Computed values

Compound & Symmetry & Case & Method & Volume per atom [Å³ per atom] \\
\hline
Ga$_{2}$Ca$_{2}$O$_{5}$ & Ima2 & +2% equibiaxial strain in (001) & DFT (PBEsol) & 12.4 \\